Simulation summary

| crystal | space group | method | remark | calculated band gap Eg [eV] |
|---|---|---|---|---|
| CoErSi | P4/nmm | PBEsol+DMFT | 4f levels left out | 0.00 |